Q: What does ωB97X-D3(BJ) give for gaseous CuCl2⁺ (singlet, rearranged, cation of: copper dichloride)?
A: The shortest Cu-Cl distance is 2.357 Å and the Cl-Cu-Cl angle is 48 degrees.